Computed values

compound; space group; system; theory; volume [Å³ per atom]
NbSCl; P3̄m1, trigonal; -; r2SCAN+D4; 19.8
YbPdAl; Pnma; -; r²SCAN; 19.6
WO₂Cl₂; Imm2, orthorhombic; -; r2SCAN+D4; 20.8
TlGe₂IBr₄; I4/mcm, tetragonal; -; r2SCAN+rVV10; 31.7
RaTeI; P4bm, tetragonal; -; r²SCAN; 43.3
NaBaCO₃F; P6̄m2, hexagonal; -; r²SCAN; 14.3
TaSr₂SbO₆; Pc, monoclinic; no spin; r²SCAN; 14.9
KTaB₂O₆; R3̄, rhombohedral; -; r²SCAN; 12.5
AlCuMg; Imma, orthorhombic; -; r²SCAN; 15.6
MgZn7; P-6m2; -; r²SCAN; 14.8
Y₅Sr₂As₅; I4/mmm, tetragonal; -; r2SCAN+rVV10; 29.3
Zn₂CsAsH₂; P3̄m1, trigonal; -; r2SCAN+rVV10; 20.2
MgLi₆Br₆Cl₂; Fm3̄m, cubic; -; r²SCAN; 21.0
Nb₃SeBr₇; P3m1, trigonal; -; r2SCAN+D4; 26.3
SrCd3; Cmcm; -; r²SCAN; 26.7
PbP; Fm3̄m, cubic; -; r²SCAN; 24.0